Simulation summary

compound & system & method & remark & result \\
\hline
SiO$_2$ on Si$_{0.75}$Ge$_{0.25}$(110) coherently strained to Si & Si dangling bond (backed by three Si, a centre of the Pb family) with added NH2 near the interface, 0.8 Å into the Si0.75Ge0.25 from interface 2 & HSE06 & one site in one model; its depth differs with its charge & M$_{tot}$ (spin) for charge state 0 0.00 Bohr magnetons \\
an O vacancy with added N near the interface of amorphous SiO2 on amorphous InGaZnO4 & 3.1 Å into the amorphous InGaZnO4 from interface 2 & HSE06 & one site in one model & M$_{tot}$ (spin) for charge state 0 1 Bohr magnetons; d(N–Zn), shortest bond of the N atom, q = 0 1.953 Å; atomic charge of N in the intrinsic atomic orbital basis, charge state 0 -0.85 e; maximum Hirshfeld spin moment on a single atom (N), charge state 0 0.79 Bohr magnetons \\